DFT results

| Formula | Case | Functional | Remark | Nearest-neighbor distance from the molecule's Hf to inhibitor H [Å] | Height of the precursor's Hf relative to the undisturbed layer's topmost non-H atom [Å] | net Bader charge of the adsorbed molecule [e] |
|---|---|---|---|---|---|---|
| amorphous HfO2 with 6.7 OH per nm² | tetrakis(dimethylamido)hafnium adsorbed on a full inhibitor layer of 3-hexyne (bound by hexyne + H* → C6H11*; 2.5 per nm²), 1.19 nm² cell | r2SCAN+rVV10 | one patch of a glass that a learned potential made | 3.23 | 1.8 | 0.02 |